DFT results

compound	space group	theory	remark	formation enthalpy [eV/atom]
InAl2GaN3As	Pm	r²SCAN+D3(BJ)	doubtful: it includes the strain energy of another functional's geometry	-0.72
Ti6PdSn	P-3	r2SCAN	-	-0.36
Nb2FeSe6	C2/m	rVV10	-	-0.58
Zn3Mg2Te5	Imm2	SCAN	doubtful: it includes the strain energy of another functional's geometry	-0.67
Al4ZnAs4Te	R3m	HSE06	-	-0.59
PbHgBeSe4	Ama2	r2SCAN	-	-0.34
C10H22	P-1	optB88-vdW	doubtful: it includes the strain energy of another functional's geometry	-0.19
Au3AgNi2Cr2	Fmmm	MACE-MPA-0 (machine-learned potential)	-	0.18
In2Ag2Y	I4/mmm	LDA	-	-0.27
Ti2CoAl5	P4/mmm	PBEsol	-	-0.43
CrInCs2I6	Fm-3m	r²SCAN+rVV10	not the ground state; doubtful: it includes the strain energy of another functional's geometry	-1.31
CdPbTe2	P4/mmm	PET-OMat-S (machine-learned potential)	-	-0.08
In2Au3Pd3	Pmmm	HSE06	doubtful: it includes the strain energy of another functional's geometry	-0.48
ScHf3Sb2	P-4m2	PET-OMat-S (machine-learned potential)	-	-0.42
Pb2Si5C	P3m1	HSE06	doubtful: it includes the strain energy of another functional's geometry	0.72
ZrSrBaS4	I4mm	HSE06	-	-2.04